DFT results

1. Ti3SnO8 (C222): AM05 (remark: doubtful: it includes the strain energy of another functional's geometry) energy relative to the composition-weighted average of SnO2 and TiO2 in their I41/amd forms 20.30 meV atom⁻¹